Simulation summary

With HSE06+D3(BJ), we obtain for Hf2TiSeS5 (Cm) (remark: doubtful: it includes the strain energy of another functional's geometry) an energy of mixing from Hf2TiS6 and Hf2TiSe6 in the C2/m structure of 4.094 meV/atom.